clean Ge(001)-2×1, reaction GeH3C4H9(g) → GeH2C4H9* + H* (dissociative adsorption) at neighbouring atoms of two dimers in one row (bare Ge and bare Ge), 2.56 nm² cell
functional: HSE06-D3(BJ)//r2SCAN+rVV10
remark: not checked against measurements; a state with two lone dangling bonds may have a lower, spin-polarized form
energy of reaction, from isolated reactants to product: -1.86 eV

defective rutile TiO2 with 4 Ti substituted by V and 1 additional Ti atom removed in a cell of 12 formula units, lowest-energy arrangement identified, zero stress, space group P1, ideal rutile cell setting with a ≤ b
functional: r2SCAN+rVV10
remark: this method missed its lab check; another form of the cell is lower in this method; the cell is polar, so this may be a frozen ferroelectric's response; undoped rutile TiO2 comes out much too soft
soft-mode wavenumber along a: 36 cm⁻¹
wavenumber of the soft transverse optical phonon polarised along b: 36 cm⁻¹
soft TO mode frequency for E ∥ c: 36 cm⁻¹
ratio of the soft-mode dielectric strength to the ionic permittivity along a: 0.42
soft-mode share of the b-axis lattice permittivity: 0.50
relative contribution of the soft mode to the lattice dielectric constant along c: 0.12

quartz (silicon dioxide) [P3221, #154], Zr_Si-C_Si complex, charge +1, spin 1/2, about C1 symmetry, nucleus: Si with 4 O at 1.60 to 1.68 Å, 1.68 Å from the atom with the most spin
functional: PBEsol on HSE06 geometries
net spin within the atom's Voronoi cell: -0.009 electrons

HfF4(-111) slab, reaction Hf* + 4 F* + 2 CH3OH(g) → Hf vacancy + HfF2(OCH3)2(g) + 2 HF(g) at a top Hf atom (originally bonded to 6 F), 1.78 nm² slab cell
functional: r2SCAN+rVV10
remark: this method missed its lab check on which materials etch
total reaction energy per atom removed: 3.77 eV